Within DFT-PBEsol, the (100) surface of HfO2 in Pmn21 (3.4 Å film) is found to have a calculated lowest direct band-gap energy E_dir of 4.028 eV. When bulk HfO2 (phase not stated) is measured, the smallest direct gap is 5.9 eV.
Within revTPSS, ordered MgSe₀.₅Te₀.₅ in R3m is found to have a calculated lowest direct band-gap energy E_dir of 2.038 eV.
The (010) surface of Mg2Cd2S3Se in Cm (8.2 Å film) was studied in sX-LDA, where its calculated lowest direct band-gap energy E_dir equals 2.870 eV.
Within HISS, a (11-20)-oriented K₆AsBi surface in P-6m2 (14.9 Å film) is found to have a calculated lowest direct band-gap energy E_dir of 0.380 eV.